Simulation summary

| Formula | Symmetry | System | Theory | Remark | Energy relative to the R3m ordering with 57% unlike pairs [meV per atom] |
|---|---|---|---|---|---|
| TiAlCu3 | R-3m | R-3m order with 57% unlike pairs | r2SCAN | doubtful: a label or description may not fit the structure that was computed | -10.85 |